{"compound": "Na3TbDy2O6", "space_group": "C2/m", "method": "r2SCAN", "CBM effective mass [m_e]": 0.44}